We ran DFT-PBE on cotunnite HfO2 (space group #62) (at 4.5 gigapascals) and found that its hole mass (harmonic mean over directions) is 1.032 m_e.
When Mg2CdCl6 (space group #12) is calculated with PBE+D3(BJ) (remark: doubtful), the hole mass (harmonic mean over directions) is 2.077 m_e.
We ran DFT (LDA) on SnSi2C3 (space group #119) ((001) in-plane biaxial strain of -1.2%) and found that its hole mass (harmonic mean over directions) is 0.474 m_e, its energy relative to the unstrained cell is 4.078 meV/atom and its mean in-plane stress, positive in tension is -4.729 GPa.
When Sc2TaBiO8 (space group #82) is calculated with DFT-PBEsol, the hole mass (harmonic mean over directions) is 1.776 m_e.
When ZrSi5N8 (space group #82) ((001) in-plane biaxial strain of -0.75%) is calculated with GFN1-xTB (tight binding) (remark: doubtful), the hole mass (harmonic mean over directions) is 3.266 m_e.
When BaCaSb4O12 (space group #162) is calculated with DFT-PBEsol (remark: doubtful), the hole mass (harmonic mean over directions) is 3.422 m_e.
When WMoS2Se2 (space group #6) ((001) in-plane biaxial strain of +1.5%) is calculated with DFT (LDA), the hole mass (harmonic mean over directions) is 0.722 m_e.
When BaSrHf2O6 (space group #121) is calculated with DFT-PBE (remark: doubtful), the hole mass (harmonic mean over directions) is 1.596 m_e.
When a sheet of Mg2IBr3 is calculated with DFT (r2SCAN), the hole mass (harmonic mean over directions) is 0.592 m_e and the mean in-plane Young's modulus of the sheet is 23.53 N/m.
When CsRbSiBrI5 (space group #44) ((001) in-plane biaxial strain of +2.4%, no out-of-plane cell relaxation) is calculated with DFT (r2SCAN) (remark: doubtful), the hole mass (harmonic mean over directions) is 1.037 m_e.
When Li2TiWF12 (space group #166) ((0001) in-plane biaxial strain of -1.5%) is calculated with PBE+D3(BJ) (remark: doubtful), the hole mass (harmonic mean over directions) is 5.657 m_e.
We ran r²SCAN+rVV10 on WMoTe4 (space group P-6m2) (remark: doubtful: two programs disagree under rev-vdW-DF2) and found that its hole mass (harmonic mean over directions) is 1.291 m_e.
When KLaZr2O6 (space group I-42m) is calculated with r²SCAN+rVV10, the hole mass (harmonic mean over directions) is 1.343 m_e.
We ran DFT-PBEsol on Al4P3As (space group #160) (uniaxial [11-20] strain of -0.5%) and found that its hole mass (harmonic mean over directions) is 0.418 m_e, its energy relative to the unstrained cell is 0.210 meV/atom and its uniaxial stress, positive in tension is -0.597 GPa.
We ran PBE+D3 on wurtzite CdS (space group P63mc) (+6.75% shear strain between [0001] and [1-100]) and found that its hole mass (harmonic mean over directions) is 0.327 m_e, its energy relative to the unstrained cell is 5.102 meV/atom and its shear stress is 0.947 GPa. As measured, unstrained CdS (P63mc) has a hole mass of 0.8 m_e (300 K).
We ran mBJ on MgCdSn2O4 (space group Pm) and found that its hole mass (harmonic mean over directions) is 1.722 m_e.
When Tl2CsScF6 (space group I4/m) (at 4 GPa) is calculated with DFT (r2SCAN) (remark: doubtful), the hole mass (harmonic mean over directions) is 1.998 m_e.
We ran PBE+D3(BJ) on InAlSb2 (space group P-4m2) (-0.5% uniaxial strain along [100]) and found that its hole mass (harmonic mean over directions) is 0.083 m_e, its energy relative to the unstrained cell is 0.098 meV/atom and its uniaxial stress, positive in tension is -0.334 GPa.
We ran DFT-PBE on K2TaNbO6 (space group #123) (+3.6% [001]/[100] shear strain) (remark: doubtful) and found that its hole mass (harmonic mean over directions) is 1.494 m_e.
When SnGe3Se4 (space group Pm) is calculated with rev-vdW-DF2, the hole mass (harmonic mean over directions) is 0.416 m_e.
When Pb3ZrTi2O9 (space group #8) ((001) in-plane biaxial strain of +1%) is calculated with DFT-PBEsol, the hole mass (harmonic mean over directions) is 0.554 m_e, the energy relative to the unstrained cell is 1.446 meV/atom and the mean in-plane stress, positive in tension is 2.067 GPa.
When rhombohedral BiFeO3 ((0001) in-plane biaxial strain of +2.25%) is calculated with DFT-PBEsol, the hole mass (harmonic mean over directions) is 3.931 m_e, the largest spin moment on one atom is 3.640 μB, the energy relative to the unstrained cell is 10.91 meV/atom and the mean in-plane stress, positive in tension is 6.548 GPa. Experimentally, unstrained BiFeO3 (perovskite, R3c) has an ordered moment of 3.7 μB (for Fe, neutron diffraction).
We ran DFT (LDA) on Zr2GeSiO8 (space group #82) (uniaxial [100] strain of -1%) (remark: doubtful) and found that its hole mass (harmonic mean over directions) is 1.394 m_e.
When GaPSe4 (space group #82) ((001) in-plane biaxial strain of -2.4%) is calculated with revPBE+D3(BJ) (remark: doubtful: it relaxed to a cell whose proportions differ from the given one's by over 8%), the hole mass (harmonic mean over directions) is 0.556 m_e, the energy relative to the unstrained cell is 2.695 meV/atom and the mean in-plane stress, positive in tension is -0.669 GPa.